Within r2SCAN, Ba2PdPt2B2 in Cmcm is found to have a bulk modulus K of 104 GPa. Ti₂B₂N in R3̄m, no. 166 (spin-unpolarized) was studied in PBE, where its bulk modulus K equals 261 GPa.